Calculated properties

At the DFT (PBEsol) level, Pd2ZrIn (Fm-3m) shows a net spin moment of 0.00 μB/atom.
According to r2SCAN meta-GGA, the (1 1 0) facet of orthorhombic Hf₈Cr₈ZnAg₇S₃₂ (Fmm2) has a vacuum work function of 4.66 eV.
According to the study of a defect (r²SCAN, against HSE06's band edges, with one trapped carrier's self-interaction removed), a Naᵢ center in trigonal Ta₂Ca₄O₉ (P-3c1) has a mid-gap defect formation energy in the most favourable chemical-potential limit of 0.55 eV and a formation energy of interstitial Na at mid-gap, referenced to elemental Na of 0.20 eV.
At the r2SCAN meta-GGA level, Fe3Ni12Ge (Im-3m) shows a shear elastic modulus of 101 GPa and a Young's modulus E of 260 GPa.